First-principles data

Sn12As2P7 in P3m1 was studied in r²SCAN, where its ρ equals 6.02 g/cm^3, its E_coh equals 3.25 eV/atom and its electronic DOS g(E_F) equals 0.32 per eV per atom. LiMoS2 in P-1 was studied in r²SCAN, where its ρ equals 4.50 g/cm^3, its energy relative to competing phases equals 12 meV/atom and its E_coh equals 4.42 eV/atom.